## lanthanum nickel silicide La2Ni3Si2, (001) slab, roughly 12 angstroms thick, using the ordered phase's crystallographic axes
hybrid DFT (HSE06) results
work function: 3.6 eV